Calculated properties

Mo2Ru3Cu2Rh (Amm2) by PBEsol -> resistivity at 300 K 25 μΩ cm
Cs2KCo3Se6 (C2/m), +1.2% biaxial strain in the (100) plane by r²SCAN -> energy relative to the unstrained cell 1.813 meV/atom, mean in-plane stress, positive in tension 1.029 GPa
Ga2Al4N3P3 (Cm) by PBEsol -> computed band gap 0.2 eV
titanium orthosilicate (C2221) by PBEsol (remark: doubtful) -> hole mass (harmonic mean over directions) 1.628 m_e
TaNbPd (P4/nmm) by optB88-vdW -> density of states within about 0.4 eV of the Fermi level 0.772 states/eV per atom
ZrReSn2S8 (C2/m) by r²SCAN -> density 4.602 g/cm³, mean distance to the nearest neighbour 2.466 Å, lattice constant a 12.60 Å, lattice constant b 7.447 Å, lattice constant c 7.047 Å, β of the conventional cell 122.7 °
CaCuO2 (P4/mmm), +1.6% biaxial strain in the (110) plane, other dimensions held by optB86b-vdW -> density of states within about 0.2 eV of the Fermi level 0.183 states/eV per atom, mean Fermi velocity 6.537 10⁵ m/s, energy relative to the unstrained cell 5.028 meV/atom, mean in-plane stress, positive in tension 4.512 GPa
Pb3SnS4 (R-3m), -1.2% biaxial strain in the (0001) plane by LDA -> volume 24 Å³ per atom
Ge7C (Amm2) by HSE06 -> formation energy 0.4 eV per atom
barium hexafluorostannate (R-3m), -1% uniaxial strain along [11-20] by DD-RSH-CAM+SOC -> computed smallest direct gap 11.87 eV
SrPtAl2 (R-3m) by PBEsol -> formation energy -0.7 eV per atom
Y5Ag (P4/mmm) by PBEsol (remark: without LO-TO splitting) -> highest zone-center phonon frequency 134 cm⁻¹
PbGe7 (P3m1) by HSE06 -> computed band gap 0.0 eV
L11 PtCu (R-3m), at 9 GPa by LDA -> computed band gap 0.0 eV
AgInGeO4 (I-4) by PBEsol (remark: without LO-TO splitting) -> highest zone-center phonon frequency 756 cm⁻¹
Li2MgBr4 (Cmmm), +2.25% shear strain between [100] and [001] by MACE-MPA-0 (machine-learned potential) -> energy relative to the unstrained cell 0.323 meV/atom, shear stress 0.189 GPa